{"compound": "Cu3Rh", "space_group": "P6_3/mmc, No. 194", "method": "MS1", "cell volume per atom [Å³ per atom]": 12}
{"compound": "Sr4GeS5", "space_group": "I4, No. 79", "system": "at a pressure of 2 GPa", "method": "DFT (PBEsol)", "remark": "without LO-TO splitting", "maximum zone-center phonon frequency (no LO-TO splitting) [cm-1]": 249}
{"compound": "CaPd3B", "space_group": "P4mm", "method": "HSE06 hybrid DFT", "remark": "without LO-TO splitting", "maximum zone-center phonon frequency (no LO-TO splitting) [cm-1]": 481}
{"compound": "ZrNbGe2Sb2", "space_group": "P4mm, No. 99", "system": "(001)-plane biaxial strain: -1%", "method": "MACE-MPA-0 (machine-learned potential)", "remark": "without LO-TO splitting", "maximum zone-center phonon frequency (no LO-TO splitting) [cm-1]": 241}